{"formula": "monoclinic La2MnAlO6", "sg": "C2/m, no. 12", "xc": "r2SCAN+U", "net magnetic moment μ [μB per atom]": 0.00}